Computed values

crystal & system & theory & remark & ⟨d⟩ of the stretching bonds [Å] \\
\hline
Si(100)-(2×1) with 0.5 ML OH and 0.5 ML H (one of each on every dimer, OH all on one side of the row) & band of the Si-H stretch of SiH bonded to three Si (one mode per cell) at the reacting site before the step O-H* + HfCl4 → O-HfCl3* + HCl, 1.2 nm² cell & rev-vdW-DF2 & - & 1.507 \\
amorphous SiO2 with 4.1 OH per nm² & band of the Si-O stretch of OH bonded to Si (mixed with the bend of OH bonded to Si; wag of SiH2 bonded to two O; the lower in wavenumber of 2 such; one mode per cell) at the reacting site after the step O-H* + O-SiH3* → (O)2SiH2* + H2 (earlier: SiH3(NiPr2) binds at O-H and loses NiPr2 as HNiPr2), 1.5 nm² cell & rev-vdW-DF2 & one small patch, and a learned potential made the glass; the product may have lower forms & 1.619 \\
(0001)-oriented β-Si$_3$N$_4$ with 6.0 NH$_2$ and 6.0 NH surface species per nm² & band of the antisymmetric C-H stretch of CH3 bonded to O (5 modes per cell) at the reacting site after the step N-H* + Hf(OMe)4 → N-Hf(OMe)3* + MeOH, 1.5 nm² cell & rev-vdW-DF2 & the product may have lower forms & 1.109 \\